{"formula": "wurtzite cadmium monosulfide", "case": "neutral V_S center, 36-site supercell", "experiment": "undoped CdS (hexagonal, P63mc): band gap = 2.42 eV", "xc": "HSE06@PBE", "calculated largest gap near EF [eV]": 2.781, "calculated electronic gap between occupied and empty levels [eV]": 2.781}
{"formula": "tetragonal Au1 Zr2", "sg": "I4/mmm", "case": "(100) slab, 6.6 Å thick film", "xc": "DFT-r2SCAN", "density of states within about 0.2 eV of the Fermi energy [states/eV per atom]": 1.067}
{"formula": "triclinic Bi1 P12 Pb1", "sg": "P-1", "xc": "DFT-PBEsol", "E_f [eV atom⁻¹]": 0.14}
{"formula": "rhombohedral Al1 Ga2 In2 P5", "sg": "R3m", "case": "(11-20) slab, 6.0 Å thick film", "xc": "revPBE+D3(BJ)", "remark": "doubtful: it includes the strain energy of another functional's geometry", "surface energy σ [J/m2]": 1.07}
{"formula": "rock-salt aluminium nitride", "experiment": "AlN (adamantine, P63mc): band gap = 6.2 eV (300 K)", "xc": "r²SCANh", "calculated E_gap [eV]": 5.97}
{"formula": "monoclinic C1 Ge1 Si6", "sg": "Cm", "xc": "DFT-r2SCAN", "density of states within about 0.4 eV of the Fermi energy [states/eV per atom]": 0.079, "energy of mixing ΔE_mix (reference states: GeSi3 and CSi3, both in space group Cm) [meV/atom]": 133.4}
{"formula": "orthorhombic Al1 As1 Ga3 P2 Sb1", "sg": "Pmm2", "xc": "DFT-PBEsol", "Voigt–Reuss–Hill shear modulus [GPa]": 42.32, "aggregate Young's modulus Y (VRH) [GPa]": 106.0, "frequency of the highest optical mode at Γ in the computed cell [cm⁻¹]": 397.8, "energy of mixing ΔE_mix (reference states: Ga3AlAs3Sb and Ga3AlP3Sb, both in space group Pmm2) [meV/atom]": 10.42}
{"formula": "monoclinic Hf1 O6 Si2", "sg": "C2", "xc": "MACE-MPA-0 (machine-learned potential)", "cell volume per atom [Å3/atom]": 16.4}
{"formula": "monoclinic Hf2 Se3 Te3 Zr1", "sg": "Cm", "case": "atomically thin sheet, 1 ML", "xc": "DFT (LDA)", "work function φ [eV]": 5.15}
{"formula": "tetragonal Cd1 Na2 S4 Sn1", "sg": "I-42m", "case": "(001) slab, 13.1 Å thick film", "xc": "HSE06@PBE", "calculated direct gap Eg,dir [eV]": 1.590}
{"formula": "Zr4CN3", "sg": "C2/m", "case": "(010) surface, 6.5 Å film", "xc": "DFT-PBEsol", "mean distance to the closest neighbouring atom [angstrom]": 2.155, "vertical distance between the film's topmost and bottommost nuclei [angstrom]": 4.912, "shortest interatomic distance [angstrom]": 2.106}
{"formula": "Hf4CN3", "sg": "R-3m", "xc": "DFT-PBEsol", "density of states within about 0.4 eV of the Fermi energy [states/eV per atom]": 0.240}